{"formula": "NaAgNb6O16", "sg": "C2", "xc": "r2SCAN+D3(BJ)-ATM", "remark": "doubtful: it includes the strain energy of another functional's geometry", "formation energy [eV/atom]": -2.71}
{"formula": "TiTaRuAl3", "sg": "Amm2, #38", "xc": "r2SCAN+D3(BJ)-ATM", "formation energy [eV/atom]": -0.41}